Calculated properties

compound & system & functional & remark & ⟨q$_{Bader}$⟩ of cations in cation layer 1 (surface layer = 1, average of both faces) [e] & ⟨q$_{Bader}$⟩ of cations in cation layer 2 (surface layer = 1, average of both faces) [e] & ⟨q$_{Bader}$⟩ of cations in cation layer 3 (surface layer = 1, average of both faces) [e] & ⟨q$_{Bader}$⟩ of cations in cation layer 4 (surface layer = 1, average of both faces) [e] \\
\hline
unsupported 8-cation-layer HfO$_{2}$ (100) slab cleaved from the cubic Fm-3m phase & pristine surface, fixed symmetry & r2SCAN+rVV10 & not checked against measurements; keeps its phase only while its symmetry is held & 2.55 & 2.69 & 2.69 & 2.70 \\